Q: What does r2SCAN give for T-gadolinium orthotantalate?
A: The average Bader charge of Gd is 2.25 e, the average Bader charge of Ta is 2.91 e and the average Bader charge of O is -1.29 e.

Q: What does r2SCAN give for Li3Mg2S6Sb (No. 12)?
A: The average Bader charge of Li is 0.90 e, the average Bader charge of Mg is 1.70 e, the average Bader charge of Sb is 1.80 e and the average Bader charge of S is -1.32 e.

Task: estimate the r²SCAN+rVV10 result for At5ClNa6 (No. 12).
Answer: average Bader charge of Na 0.86 e, average Bader charge of At -0.85 e and average Bader charge of Cl -0.92 e

Q: What does r²SCAN+rVV10 give for Bi2FeLa6 (No. 189)?
A: The average Bader charge of La is 0.85 e, the average Bader charge of Fe is -1.63 e and the average Bader charge of Bi is -1.74 e.

Task: estimate the r2SCAN result for Au4MgSi3Y2 (No. 115).
Answer: average Bader charge of Y 1.79 e, average Bader charge of Mg 1.60 e, average Bader charge of Au -1.42 e and average Bader charge of Si 0.17 e

Q: What does r2SCAN give for Cu7Pt (No. 225)?
A: The average Bader charge of Pt is -0.75 e and the average Bader charge of Cu is 0.11 e.

Q: What does r2SCAN give for KPd(SO4)2 (C2/m)?
A: The average Bader charge of K is 0.91 e, the average Bader charge of Pd is 1.48 e, the average Bader charge of S is 4.05 e and the average Bader charge of O is -1.31 e.

Q: What does r2SCAN give for Be3CsF9Zn (No. 188)?
A: The average Bader charge of Cs is 0.95 e, the average Bader charge of Zn is 1.56 e, the average Bader charge of Be is 1.79 e and the average Bader charge of F is -0.87 e.

Q: What does r2SCAN give for AsF6HK2 (No. 1)?
A: The average Bader charge of K is 0.91 e, the average Bader charge of As is 2.06 e, the average Bader charge of H is 0.74 e and the average Bader charge of F is -0.77 e.

Q: What does r2SCAN give for BCo3MnY (No. 191)?
A: The average Bader charge of Y is 1.64 e, the average Bader charge of Mn is 0.12 e, the average Bader charge of Co is -0.39 e and the average Bader charge of B is -0.58 e.

Q: What does r2SCAN give for Ag5AuSr6 (No. 65)?
A: The average Bader charge of Sr is 1.30 e, the average Bader charge of Ag is -1.24 e and the average Bader charge of Au is -1.57 e.

Task: estimate the r2SCAN result for dialuminum triselenide (No. 62).
Answer: average Bader charge of Al 2.23 e and average Bader charge of Se -1.48 e